Calculated properties

Task: estimate the r2SCAN meta-GGA result for an O atom (bonded to 1 In, 1 Ga and 1 Zn at 1.84 to 2.20 Å) in amorphous In-Ga-Zn oxide (In:Ga:Zn = 1:1:4) (defect-free, quenched sample 6) (remark: such values missed their lab check; a learned potential made the glass).
Answer: C_Q(¹⁷O) 3.75 MHz and quadrupole asymmetry parameter η 0.37

Task: estimate the r²SCAN+rVV10 result for a free-standing (101) film of 12 cation layers cut from polar orthorhombic (Pca21) Hf0.5Zr0.5O2 (polar axis c, Hf and Zr in alternate planes, 1×2 cell, with 1 × (O²⁻ added on the positive face and O²⁻ taken off on the negative face) per 74 Å² cell) (remark: not checked against measurements).
Answer: cation interlayer relaxation Δd_1,2 vs. bulk (counted from the P+ surface) -11.7 %, cation interlayer relaxation Δd_2,3 vs. bulk (counted from the P+ surface) 5.2 %, cation interlayer relaxation Δd_3,4 vs. bulk (counted from the P+ surface) -3.9 %, cation interlayer relaxation Δd_4,5 vs. bulk (counted from the P+ surface) -0.3 %, cation interlayer relaxation Δd_5,6 vs. bulk (counted from the P+ surface) 0.4 % and cation interlayer relaxation Δd_6,7 vs. bulk (counted from the P+ surface) -0.3 %

Task: estimate the r²SCAN on HSE06 geometries result for the boron–vacancy complex (BSi–VSi) in zinc-blende SiC (3C polytype, charge -1, spin 1, about Cs symmetry, nucleus: C with 3 Si at 1.84 Å, with the most spin) (remark: the ground state is unsure; may be spin-contaminated).
Answer: net spin within the atom's Voronoi cell 0.681 electrons

Task: estimate the HSE06 hybrid DFT result for HfO2 (tetragonal, P42/nmc) with 3.12% of the anions replaced by Se (Hf32O62Se2 supercell, zero stress) (remark: the same calculation in r2SCAN+rVV10 missed its lab check; the tetragonal cell is distorted, and is tetragonal only on average).
Answer: one third of the trace of the static dielectric tensor at fixed strain 26.2, smallest eigenvalue of the static εr tensor at zero strain change 19.0, intermediate principal static dielectric constant at constant strain 27.6 and largest eigenvalue of the static dielectric tensor at fixed strain 32.0

Q: What does LC-ωPBE-D3(BJ)/SMD//B3LYP-D4 give for the aqueous cleavage of the Si-O bond of Si(OH)2F-OH by F⁻ with NH4⁺ (microsolvated by 3 additional H2O, c(preassociated etchant) = 1 mol/L, competing associative path, not the lowest path found) (remark: this method missed its lab check)?
A: The Gibbs free energy barrier at 25 °C (largest rise from the reactants or any preceding minimum) is 59.6 kJ/mol.

Q: What does RPBE//rev-vdW-DF2 give for the reaction IrCp(CO)2* + O* → Ir(cyclo[CCHCHCHCH])(CO)2* + OH* on Ir(211) precovered with 7.7 O per nm² (1.82 nm² of surface per periodic cell) (remark: the clean surface's cell may differ in width)?
A: The transition-state energy relative to that on the clean surface, both referenced to the gas phase is 3.40 eV.

Q: What does r2SCAN meta-GGA give for the gallium–platinum complex (GaSi–PtSi) in Si (minimum-energy configuration at every charge state) (remark: the spin is unsure)?
A: The ΔV_rel (q = -1, EF = EV) is 1.2 Å³, the relaxation volume in charge state -1 with the Fermi level at the conduction band minimum is 4.0 Å³, the minimum dE_f/dε over defect orientations for biaxial tensile strain in the (001) plane, q = -1, EF at the VBM is -88 meV/%, the (dE_f/dε_∥)_max over orientations, (001) biaxial strain, tension positive, q = -1, EF = E_VBM is 31 meV/%, the strain sensitivity of the defect formation energy under [110] uniaxial tensile stress, signed minimum over orientations (q = -1, Fermi level at VBM) is -135 meV/% and the maximum strain derivative of the defect formation energy over orientations, uniaxial tension along [110], charge state -1, Fermi level at the VBM is 52 meV/%.

Q: What does r2SCAN meta-GGA give for hydrogen interstitial in low-density a-InGaZnO4 with a density of 5.53 g cm⁻³ (H attached to Ga at a distance of 1.54 Å, q = -1, no O closer to H than the one at 2.62 Å) (remark: a learned potential made the glass; this method's wavenumbers just missed their lab check)?
A: The highest-frequency H vibrational mode (harmonic) is 2025 cm⁻¹ and the Bader atomic charge of H is -0.37 e.

Task: estimate the BEEF-vdW on rev-vdW-DF2 geometries result for an ordered monolayer of the carboxylic acid C13H23F3O2 (R-COOH → RCOO* + ½ H2, R = 12,12,12-trifluorododecyl) on unmodified nickel (111) (3.21 molecules/nm², 1 per cell) (remark: this kind of calculation missed its lab check; such changes were mostly too negative).
Answer: ΔΦ -0.31 eV

Task: estimate the LAK + defect scattering theory result for the nitrogen–vacancy complex (N_i–V_Ca) in CaSi (space group Cmcm, #63) (remark: not checked against measurements).
Answer: Tr(Δρ0)/(3c) (c → 0) 93.0 μΩ cm per at.%

Task: estimate the DD-RSH-CAM result for an interstitial phosphorus atom (P_i) in ordered AlSb0.125As0.875 (space group F-43m, #216) (atomically ordered alloy).
Answer: P–Al nearest-neighbour bond length for charge +1 2.24 Å, P–As nearest-neighbour bond length for charge 0 2.25 Å and P–Al nearest-neighbour bond length for charge -1 2.26 Å

Q: What does DD-r²SCAN give for Al on Si's site next to Si on N's site in beta-Si3N4 (space group P63/m) (in its lowest form at each charge) (remark: the pair may not be bound; not checked against measurements)?
A: The ΔV_rel (q = -2, EF = EV) is 14.9 Å³, the relaxation volume in charge state -2 with the Fermi level at the conduction band minimum is 10.4 Å³, the dΔE_f/dε for (001) in-plane biaxial strain (positive in tension), q = -2, εF = 0 at the VBM is -258 meV/%, the strain sensitivity of the defect formation energy under [100] uniaxial tensile stress, signed minimum over orientations (q = -2, Fermi level at VBM) is -182 meV/% and the maximum strain derivative of the defect formation energy over orientations, uniaxial tension along [100], charge state -2, Fermi level at the VBM is 37 meV/%.

Task: estimate the HSE06 on r²SCAN geometries result for an O atom (of a hydroxyl; neighbours Zn at 1.96 Å (which has 4 O), Zn at 2.18 Å (5 O), In at 2.28 Å (6 O); H at 1.000 Å; 1.0 Å from the defect) at interstitial H (charge -1; as a hydroxyl; nearest metals Zn at 2.5 Å, Zn at 2.7 Å, In at 2.8 Å, Zn at 2.8 Å and In at 3.1 Å) in non-crystalline In-Zn oxide of metal composition In:Zn = 1:2 (remark: such values missed their lab check; a learned potential made the glass; it may ionize in a larger cell; metals trap two of the electrons, and in HSE06 such forms are almost never as stable as charge +1; includes a lasting rearrangement of the glass).
Answer: C_Q(¹⁷O) -4.11 MHz and quadrupole asymmetry parameter η 0.60

Task: estimate the DFT-LDA result for polar orthorhombic (Pca21) Hf0.5Zr0.5O2 with Sr on 3.12% of the cation sites and compensating vacancies on 1.56% of the O sites ((111) film at 0% biaxial strain, one quasi-random Zr16Hf15SrO63 cell, lowest unconstrained path found for polarization reversal in 32 formula units) (remark: not checked against measurements).
Answer: ferroelectric switching barrier 39.9 meV per formula unit

Q: What does r²SCAN on r²SCAN+rVV10 geometries give for a surface O atom (bonded to H, and to Si of the adsorbate; accepting an H bond from O; 1.4 Å above the adsorbate-free surface's top heavy atom) beside reacted Si2H6 (split into SiH3 (on Si) and H4OSi (with OH from the slab, with no bond to the surface)) on OH/H-terminated Si0.5Ge0.5(100) (OH on Si and H on Ge of each dimer, alternating sides along the row) (at a coverage of 0.82/nm²) (remark: one random arrangement of the alloy; other products may be lower)?
A: The net Bader charge of the oxygen atom in the ground state is -1.45 e and the Q_Bader of O (final state, incl. core-hole charge) is -0.89 e.

Task: estimate the HSE06 hybrid DFT result for As-on-Al substitution close to the Al2O3/In0.5Ga0.5As(001) interface, In0.5Ga0.5As cation-terminated (3.2 Å into the amorphous Al2O3 from interface 1, the upper cation-terminated (001) face of In0.5Ga0.5As against Al2O3, at a site bonded to 4 O, Fermi level at the VBM of In0.5Ga0.5As, against grey As and fcc Al) (remark: one site in one model; not converged with the cell's size; a hybrid's energy for a metal is a doubtful reference; not checked against measurements).
Answer: formation energy for a defect charge of 0 5.68 eV

Q: What does r²SCAN ΔSCF on r²SCAN+rVV10 geometries give for an N atom (in H3N2; bonded to H and N, and to Ga of the surface; accepting an H bond from N) of the adsorbed product of the step NH2* + N2H4 → NHNH2* + NH3 on GaN(10-10) with one NH2 adsorbed at each top-layer Ga site and one H at each top-layer N site (at a coverage of 1.01/nm²) (remark: its lab check passed, but had no case like this; the product may have lower forms)?
A: The N 1s binding energy (referenced to the vacuum level of the adsorbate-free surface, calibrated to one measured line) is 402.78 eV, the N 1s relative binding energy (substrate line set to zero) is 1.71 eV, the N 1s core-level shift excluding final-state screening, relative to the same line of the substrate is 0.35 eV and the N 1s XPS shift due to final-state effects, measured from the substrate's own peak is 1.36 eV.

Task: estimate the HISS result for Zr on Si's site next to interstitial H in α-quartz SiO2 (space group P3221) (net spin 1 μB at charge 0 and 0 μB at charge -1, in a metastable form at charge 0) (remark: one charge is never the lowest (negative U); one vibration describes it poorly; such values missed their lab check).
Answer: Huang–Rhys factor on the q = 0 potential energy surface, starting from the q = -1 structure 68, effective vibrational energy ħΩ of the charge 0 state along the 0/-1 configuration coordinate 31 meV, Huang–Rhys factor on the q = -1 potential energy surface, starting from the q = 0 structure 52, effective vibrational energy ħΩ of the charge -1 state along the 0/-1 configuration coordinate 60 meV, photoluminescence linewidth at 0 K for recombination of a conduction-band electron with the defect in charge state 0 0.62 eV and emission FWHM at 0 K for hole capture in charge state -1 0.71 eV

Task: estimate the rev-vdW-DF2//r²SCAN+rVV10 result for the reaction Ni(OCH3)* + Cl* + CH3OH(g) → Ni(OCH3)2* + HCl(g) at the added Ni atom (originally bonded to 4 Cl) on NiCl2(10-14) with one added NiCl2 unit (simulation cell with a 1.44 nm² cross-section parallel to the surface) (remark: not checked against measurements; its electronic state is in doubt).
Answer: reaction energy ΔE for taking up the ligand 0.27 eV

Q: What does r²SCAN+rVV10 on rescaled r²SCAN geometries give for chlorine trapped by the carbon vacancy in V2AlC (space group P6_3/mmc, #194) (remark: not checked against measurements)?
A: The base-10 logarithm of the number of vacancies per host atom needed to bind half of the chlorine atoms at 100 °C is -29.5, the base-10 logarithm of the number of vacancies per host atom needed to bind half of the chlorine atoms at 400 °C is -16.5 and the base-10 logarithm of the number of vacancies per host atom needed to bind half of the chlorine atoms at 800 °C is -10.5.

Task: estimate the rev-vdW-DF2 result for CH3* on Mo(110) at an acac precoverage of 2.3 nm⁻² (1.75 nm² cell, acac: acetylacetonate) (remark: the layer has a lower arrangement that the search missed).
Answer: Bader charge on the adsorbate (net) -0.53 e, work-function difference between the surface with and without the adsorbate -0.13 eV and highest harmonic wavenumber of the adsorbate 2803 cm⁻¹

Task: estimate the DD-PBE0 on HSE06 geometries result for the aluminum–chlorine complex (AlZr–ClO) in monoclinic ZrO2 (charge +1, spin 1/2, on the O site with 3 Zr at a mean 2.09 Å, about C1 symmetry, nucleus: O with 3 Zr at 2.06 to 2.15 Å, 2.73 Å from the atom with the most spin) (remark: this charge is never the stable one).
Answer: isotropic hyperfine interaction with the oxygen-17 nucleus -2.55 MHz, ¹⁷O dipolar hyperfine coupling T (A∥ = a_iso + 2T) -3.88 MHz, electric quadrupole interaction constant eQV_zz/h of O-17 -0.53 MHz and net spin within the atom's Voronoi cell 0.020 electrons

Q: What does ωB97M-V/C-PCM//B3LYP-D4 give for wet-etch cleavage of the Ge–O bond of Ge(GeH3)3–OGeH3 (Ge native-oxide cluster model) by HCl(aq) (1 M pre-complexed etchant, +3 explicit H2O, associative route) (remark: this method missed its lab check; rough, as its top isn't a saddle)?
A: The Gibbs free energy barrier at 25 °C (largest rise from the reactants or any preceding minimum) is 31.3 kJ/mol and the base-10 logarithm of the per-bond Eyring rate in s⁻¹ at 25 °C and a pre-associated etchant concentration of 1 mol L⁻¹ is 7.3.

Task: estimate the r2SCAN meta-GGA result for GaSb (F-43m) with S on 6.25% of the Sb sites (1.1×10²¹ cm⁻³) (periodic array of neutral dopants, at the undoped r2SCAN+rVV10 lattice, no spin-orbit coupling) (remark: not checked against measurements).
Answer: doping-induced energy shift of the bottom level of the split CB edge manifold -0.474 eV, spectral weight of the lowest level of the split conduction band edge 80 %, E(2nd-lowest split CBM level, doped) − E_CBM(undoped) 0.832 eV and fraction of conduction-band-edge spectral weight in the second lowest of the split levels 12 %

Task: estimate the RPBE//r²SCAN+rVV10 result for initially bare hexagonal La2O3(0001), after adsorbing 5.8 HCl per nm² (1.20 nm² cell) (remark: a rebuilt layer, which a real surface needn't reach).
Answer: change in the vacuum level from the unmodified surface, with potentials aligned deep in the slab 1.23 eV

Q: What does ωB97X-D3(BJ) give for the gas-phase protolysis WH2Cp2 + HBr → WHCp2Br + H2?
A: The internuclear separation of the reacting W–H bond in the first reactant is 1.70 Å, the Mayer bond order of the first reactant's reacting tungsten–hydrogen bond is 0.90, the Hirshfeld charge q_W in reactant 1 is 0.17 e, the H–Br interatomic distance for the bond undergoing reaction in the second reactant is 1.42 Å and the BO_Mayer(H–Br) of the reacting bond in reactant 2 is 0.99.

Q: What does HSE06 on r²SCAN geometries give for a Zn atom (bonded to 5 O; to 4 O without the defect; 3.03 Å from the defect) at interstitial H (charge -1; as a hydroxyl; nearest metals Zn at 2.4 Å, Zn at 2.4 Å, Zn at 2.7 Å, Zn at 2.7 Å and Zn at 3.0 Å) in non-crystalline In-Zn oxide of metal composition In:Zn = 1:5 (remark: such values missed their lab check; a learned potential made the glass; it may ionize in a larger cell; metals trap two of the electrons, and in HSE06 such forms are almost never as stable as charge +1; includes a lasting rearrangement of the glass; the sign means little, as η is near 1)?
A: The electric quadrupole interaction constant C_Q(⁶⁷Zn) is -12.8 MHz.

Q: What does LC-ωPBE-D3(BJ)/SMD//B3LYP-D4 give for the aqueous cleavage of the Si-Si bond of SiF3-Si(SiH3)2GeH3 (a cluster model of SiGe) by OH⁻ (3 further explicit waters, etchant at 1 mol/L, associative path) (remark: this method missed its lab check; no saddle was found, so a constrained structure stands in for it)?
A: The free energy of TS1 (Si–O formation with H transfer) relative to the isolated reactants at 25 °C is 41.6 kJ/mol.

Task: estimate the r2SCAN meta-GGA result for PtAl2 (space group Fm-3m) (fluorite-type structure, in biaxial tension in (100), equal strains in the plane, free along its normal) (remark: not checked against measurements; approximate; only a few wavevectors were tested).
Answer: Cauchy stress at the first lattice instability (elastic type) 17.9 GPa and biaxial engineering strain at first instability 11.5 %

Task: estimate the optB88-vdW//rev-vdW-DF2 result for the reaction Si3H8* → SiH3SiHSiH3* + H* on Si-terminated TiSi(210) (axes b < c < a) (remark: not checked against measurements; an adsorbate has partly split).
Answer: reaction energy at infinite separation of the adsorbed species -0.28 eV

Q: What does binary-encounter-Bethe (BEB) theory on G0W0 levels//ωB97X-D3(BJ) give for gaseous Zr(SH)2 (name: bis(sulfanyl)zirconium) (remark: not checked against measurements; a ground state's spin is unsure)?
A: The total electron impact ionisation cross-section at 8 eV is 0.226 Å², the total electron impact ionisation cross-section at 10 eV is 0.901 Å², the total electron impact ionisation cross-section at 12 eV is 2.57 Å², the total electron impact ionisation cross-section at 15 eV is 5.19 Å², the total electron impact ionisation cross-section at 20 eV is 8.74 Å² and the total electron impact ionisation cross-section at 30 eV is 12.7 Å².

Task: estimate the RPBE + harmonic transition-state theory on rescaled rev-vdW-DF2 geometries and vibrations result for S penetration into CoAl(110) (Al/Co termination) (S coverage 1.5 nm⁻², inward, lowest-energy surface site → lowest-energy site at 2.15–4.3 Å depth) (remark: not checked against measurements; the saddle leads to a state with a displaced host atom).
Answer: log₁₀ rate constant (s⁻¹) at 200 °C -68.7, log₁₀ rate constant (s⁻¹) at 300 °C -54.6 and log₁₀ rate constant (s⁻¹) at 400 °C -44.7